Computed values

Q: What does PBEsol give for tetragonal Al3InSb4 [#115] (on the lattice of GaAl3Sb4)?
A: The hole mass (harmonic mean over directions) is 0.160 m_e.

Task: estimate the HSE06 result for tetragonal HfK2Cl4Br2 [#87] (remark: doubtful).
Answer: hole mass (harmonic mean over directions) 2.026 m_e

Q: What does r²SCAN give for monoclinic AlLuLa2O6 [#14]?
A: The hole mass (harmonic mean over directions) is 1.465 m_e.

Task: estimate the r2SCAN+D3(BJ) result for Mg3GeSe4 [I-42m].
Answer: hole mass (harmonic mean over directions) 0.759 m_e

Q: What does PBEsol give for orthorhombic Mg4CdSe4Te [#44] (remark: doubtful)?
A: The hole mass (harmonic mean over directions) is 0.601 m_e.

Q: What does SOGGA give for MgLiAgTiSe4 [I-4]?
A: The hole mass (harmonic mean over directions) is 1.100 m_e, the shear modulus (Hill average) is 8.66 GPa, the Young's modulus (Hill average) is 24.33 GPa, the elastic constant C11 is 53.94 GPa, the elastic constant C12 is 38.08 GPa and the elastic constant C13 is 38.47 GPa.

Task: estimate the TM result for Ba2As2O7 [Imma].
Answer: hole mass (harmonic mean over directions) 1.449 m_e

Q: What does LDA give for tetragonal Ga2BeSiN4 [#121]?
A: The hole mass (harmonic mean over directions) is 0.550 m_e.

Task: estimate the r2SCAN+rVV10 result for orthorhombic MnCd4Se2Te3 [#44] (remark: not the ground state).
Answer: hole mass (harmonic mean over directions) 0.229 m_e and largest spin moment on one atom 4.535 μB

Task: estimate the r²SCAN result for rhombohedral PbCs2Se2O8 [#166].
Answer: hole mass (harmonic mean over directions) 2.724 m_e

Task: estimate the optB88-vdW result for TiSi2C3 [P3m1].
Answer: hole mass (harmonic mean over directions) 0.795 m_e

Task: estimate the PBEsol result for monoclinic ZrCu2SeS2 [#8].
Answer: hole mass (harmonic mean over directions) 0.527 m_e, shear modulus (Hill average) 23.16 GPa, Young's modulus (Hill average) 61.40 GPa, highest zone-centre vibration of the computed cell 352.5 cm⁻¹, energy of mixing from Cu2ZrS3 and Cu2ZrSe3 in the C2/m structure 1.474 meV/atom and Poisson's ratio (Hill average) 0.326

Task: estimate the PBEsol result for tetragonal GaNaSe2 [#122].
Answer: hole mass (harmonic mean over directions) 0.451 m_e, elastic constant C11 63.40 GPa, elastic constant C12 25.10 GPa, elastic constant C13 25.82 GPa and elastic constant C33 24.23 GPa

Q: What does HLE17 give for rhombohedral Pb3Cd2S2Te3 [#160]?
A: The hole mass (harmonic mean over directions) is 0.456 m_e.

Task: estimate the HSE06+D3(BJ) result for monoclinic BiSbSeTe2 [#12] (remark: doubtful: the gap is so narrow that the bands may be inverted).
Answer: hole mass (harmonic mean over directions) 0.055 m_e

Q: What does r2SCAN+D3(BJ)-ATM give for monoclinic CdZnMg2Se4 [#8]?
A: The hole mass (harmonic mean over directions) is 0.462 m_e.

Task: estimate the SCAN result for trigonal SnPb2S2Te [#164] (remark: doubtful).
Answer: hole mass (harmonic mean over directions) 0.094 m_e

Task: estimate the LDA result for triclinic GaAsS3Se [#1] (remark: doubtful).
Answer: hole mass (harmonic mean over directions) 0.907 m_e

Q: What does WC give for trigonal Pb2Cd2SSe3 [#156]?
A: The hole mass (harmonic mean over directions) is 0.701 m_e.

Q: What does PBEsol give for monoclinic InTlCaBrCl3 [#8]?
A: The hole mass (harmonic mean over directions) is 1.599 m_e, the highest zone-centre vibration of the computed cell is 240.5 cm⁻¹ and the energy of mixing from CaTlInBr4 and CaTlInCl4 in the Cm structure is 5.750 meV/atom.

Task: estimate the LAK result for cubic TlPtHfLi [#216].
Answer: hole mass (harmonic mean over directions) 0.447 m_e

Q: What does TASK give for tetragonal Al2Ga2InP5 [#119]?
A: The hole mass (harmonic mean over directions) is 0.334 m_e.

Q: What does r2SCAN+D3(BJ)-ATM give for Rb2TeO4 [I-42m] (remark: doubtful)?
A: The hole mass (harmonic mean over directions) is 9.025 m_e.

Task: estimate the r²SCAN result for trigonal Ba3S2Te [#164].
Answer: hole mass (harmonic mean over directions) 0.685 m_e